DFT results

formula; space group; system; theory; remark; result; lab value
Lu2NiIn; Fm-3m; -; r2SCAN; -; average volume per atom 21.4 Å³ per atom; -
CuZn2BS4; I-42m; -; HSEsol; -; calculated band gap 3.29 eV; -
lead(II) hexacyanoferrate(II) (Pb2Fe(CN)6); P-3; compare: mixture; PBEsol against the same mixture; -; PBEsol energy relative to the mixture of competing phases 263 meV atom⁻¹; -
Mn7S2Cl10; P2/m; -; r2SCAN+U+rVV10; the magnetic order is undecided; "maximum local moment m_max 4.50 μB; volume magnetization μ_0M 0.70 T; magnetic energy difference ΔE = E_other − E_FM (lowest-energy other order) -18 meV per magnetic atom"; -
CeRhPt2; P4/mmm; -; r2SCAN; -; ΔE_f -0.93 eV atom⁻¹; -
BiAsI5Cl; P-1; -; r2SCAN+D4; -; average volume per atom 40.0 Å³ per atom; -
Fe3Ir3Ga2; P-4m2; -; r2SCAN; -; calculated band gap 0.00 eV; -
CoCuBe4; F-43m; -; r2SCAN; -; average volume per atom 8.6 Å³ per atom; -
Sr2MnOsO6; P4/mnc; -; r2SCAN+rVV10; -; "maximum local moment m_max 3.11 μB; volume magnetization μ_0M 0.00 T; Fermi-level spin polarization magnitude 0.0 %; magnetic energy difference ΔE = E_other − E_FM (lowest-energy other order) -170.3 meV per magnetic atom"; -
Gd(OH)3·H2O; P2_1; compare: mixture; LDA; -; "V_LDA 7.59 Å³ per atom; formation energy in the local density approximation -1.932 eV atom⁻¹; LDA max. site moment 6.81 μB"; -
Li2MnBN4; I-4; -; PBE; -; average volume per atom 9.4 Å³ per atom; -
Tl2AuPSe4; P2_1/m; -; r2SCAN+rVV10; -; average volume per atom 27.1 Å³ per atom; -
NaInF4; P21/c; -; r2SCAN; -; "mass per unit volume 4.13 g/cm³; cohesive energy 4.04 eV atom⁻¹"; -
TaW6Os2Ga; R3m; -; r2SCAN; -; ΔE_f -0.11 eV atom⁻¹; -
Rb2K2PtH4; I4/mmm; -; r2SCAN+rVV10; -; "mass per unit volume 3.67 g/cm³; ΔE vs. competing phases 43 meV atom⁻¹; cohesive energy 2.43 eV atom⁻¹"; -
Fe3Co4Si; I4/mmm; -; r2SCAN; -; "maximum local moment m_max 3.13 μB; volume magnetization μ_0M 2.04 T; Fermi-level spin polarization magnitude 26 %; magnetic energy difference ΔE = E_other − E_FM (lowest-energy other order) 201 meV per magnetic atom"; -
Cs2TlMoF6; Fm-3m; -; PBE; -; net magnetic moment μ 0.30 μB/atom; -
Rb2LiCuCl6; Pnnm; -; r2SCAN+rVV10; -; net magnetic moment μ 0.00 μB/atom; -
Cs5AuAs2; R-3m; -; r2SCAN+rVV10; -; "mass per unit volume 5.42 g/cm³; ΔE vs. competing phases -27 meV atom⁻¹; cohesive energy 2.30 eV atom⁻¹"; -
NaSnN; P63mc; -; r2SCAN+rVV10; -; "mass per unit volume 4.96 g/cm³; ΔE vs. competing phases 18 meV atom⁻¹; cohesive energy 3.34 eV atom⁻¹"; -
C15 NpOs2; -; -; PBEsol with Hubbard-I f levels; -; calculated E_g in the Hubbard-I limit (zero or 4f-level-limited) 0.0 eV; -
V5O4(PO4)2; P-1; -; r2SCAN; -; net magnetic moment μ 0.00 μB/atom; -
NaCrO2(SO4); Ama2; -; r2SCAN+U; -; "mass per unit volume 2.74 g/cm³; ΔE vs. competing phases 62 meV atom⁻¹"; -
CuNi3O4; Pm-3m; -; r2SCAN+U; -; "mass per unit volume 6.88 g/cm³; ΔE vs. competing phases 46 meV atom⁻¹; electronic density of states at the Fermi level N(E_F) 0.18 per eV per atom"; -
Na2TiSbO5F; Pc; -; r2SCAN; -; average volume per atom 11.2 Å³ per atom; -
Ag2P3; C2/m; -; PET-MAD, harmonic (on a structure that the potential relaxed and DFT didn't); -; "lowest zone-center optical phonon frequency (MLIP, imaginary shown as negative) 36 cm-1; ω_max(Γ) (MLIP, no LO-TO splitting) 440 cm-1; minimum phonon frequency over cell-doubling q-points with a machine-learned interatomic potential (negative values denote imaginary frequencies) -16 cm-1; largest imaginary phonon frequency from a machine-learning potential (given as negative, 0 if none) -16 cm-1; upper limit of the phonon spectrum predicted by an ML potential 447 cm-1"; -
CsSnBSe3; Cc; -; r2SCAN+rVV10; -; "mass per unit volume 4.68 g/cm³; cohesive energy 3.66 eV atom⁻¹"; -
mercury indium selenide (HgIn2Se4); I-4; -; r2SCAN; -; "mass per unit volume 6.02 g/cm³; ΔE vs. competing phases -28 meV atom⁻¹; cohesive energy 2.79 eV atom⁻¹"; density 6.3 g/cm³ (defect chalcopyrite)
SrNi5; Cmcm; -; r2SCAN; -; net magnetic moment μ 0.47 μB/atom; -
Lu2HfN3Cl; P-6m2; -; r2SCAN+rVV10; -; "mass per unit volume 9.13 g/cm³; ΔE vs. competing phases 20 meV atom⁻¹; cohesive energy 6.66 eV atom⁻¹"; -
CuMgI3; R-3m; -; r2SCAN+rVV10; -; ΔE_f -0.80 eV atom⁻¹; -
Mn2FeTaO6; R3; -; r2SCAN+U; -; net magnetic moment μ 0.50 μB/atom; -